When a random solid solution of GaPAs (As content 62.5%) in P6<sub>3</sub>mc is calculated with r2SCAN, the energy of formation is -0.46 eV per atom.
When K<sub>Ba</sub> in barium yttrium telluride BaY<sub>2</sub>Te<sub>4</sub> in Pnma (in the growth that favours it most) is calculated with r²SCAN+rVV10 with HSE06 band edges, the formation energy with Fermi level in mid gap is -0.04 eV.
When Y vacancy in Sr2YSbO6 in P21/c (in the growth that favours it most) is calculated with r²SCAN with HSE06 band edges, the formation energy with Fermi level in mid gap is 0.90 eV.
We ran r²SCAN+rVV10 on a (101)-oriented surface of stibnite antimony trisulfide in Pnma (terminated by S over S, from the bulk band edges) and found that its electron affinity is 4.62 eV.
When a (10-10)-oriented surface of hexagonal Laves phase Ir<sub>2</sub>Mg (terminated by Mg<sub>2</sub>Ir over 2 Ir) is calculated with r2SCAN, the surface energy is 1.99 J/m².
When H<sub>i</sub> in magnesium mercury zinc selenide MgHgZn<sub>2</sub>Se<sub>4</sub> in I-42m is calculated with HSE06, the transition level above valence band (+1/-1) is 1.77 eV and the transition level below conduction band (+1/-1) is 0.21 eV.
We ran r²SCAN with HSE06 band edges on O on N's site in SrMg3TiN4 in I41/a (site 16f at 0.08 0.08 0.94) (remark: further charges may be stable) and found that its zero phonon line (hole capture at charge 0) is 2.89 eV, its relaxation energy (hole capture at charge 0) is 0.85 eV, its mean phonon energy (hole capture at charge 0) is 62 meV, its lower bound on the Huang Rhys factor (hole capture at charge 0) is 13.9, its classical barrier to nonradiative capture (hole capture at charge 0) is 1.22 eV and its emission peak if radiative (hole capture at charge 0) is 2.04 eV.
When the (10-14) surface of AlCrF6 in R-3 (ending in 2 F over AlCrF2) is calculated with r²SCAN+U, the moment within spheres of topmost atoms (Cr) is 2.25 μB.
We ran r2SCAN on V<sub>P</sub> (q = 0) in PdP<sub>2</sub>O<sub>6</sub> in Pmna (P-rich) and found that its defect formation energy is 10.91 eV.
When V<sub>Ag</sub> in Bi<sub>2</sub>AgSe<sub>3</sub>Cl in P2<sub>1</sub>/m is calculated with HSE06, the transition level above valence band (+1/-1) is 0.16 eV and the transition level below conduction band (+1/-1) is 0.94 eV.
When the (110) surface of Sm in Fm-3m (ending in Sm over Sm) is calculated with r2SCAN, the surface energy is 1.02 J/m².
When S<sub>i</sub> in ordered Mg<sub>0.2</sub>Cd<sub>0.8</sub>S in I-4 is calculated with r²SCAN+rVV10 with HSE06 band edges, the zero phonon line (electron capture at charge +1) is 2.02 eV, the relaxation energy (electron capture at charge +1) is 0.46 eV, the mean phonon energy (electron capture at charge +1) is 37 meV, the lower bound on the Huang Rhys factor (electron capture at charge +1) is 12.4, the classical barrier to nonradiative capture (electron capture at charge +1) is 1.34 eV and the emission peak if radiative (electron capture at charge +1) is 1.56 eV.